Simulation summary

When the Σ7(321)[-111] symmetric tilt GB of CsCl-type NiAl with Ti replacing Al (GB solute coverage = 3.26 atoms nm⁻²) is calculated with r2SCAN + Landauer transport (remark: this method missed its lab check on pure metals' clean boundaries; may not be converged), the additional specific resistance due to the solute is 0.337 fΩ m², the resistance–area product (RA) is 1.08 fΩ m², the ⟨R⟩, average electron reflection probability is 52.9 % and the specific Landauer conductance (per unit area) is 0.4921 ×10¹⁵ S/m².

We ran r2SCAN + Landauer transport on Zn impurity at the bcc W Σ9 (114)[1-10] symmetric tilt GB (occupying W lattice sites, 1.17 solutes per nm²) (remark: this method missed its lab check on pure metals' clean boundaries; may not be converged) and found that its additional specific resistance due to the solute is 0.030 fΩ m², its resistance–area product (RA) is 1.35 fΩ m², its ⟨R⟩, average electron reflection probability is 54.0 % and its specific Landauer conductance (per unit area) is 0.4002 ×10¹⁵ S/m².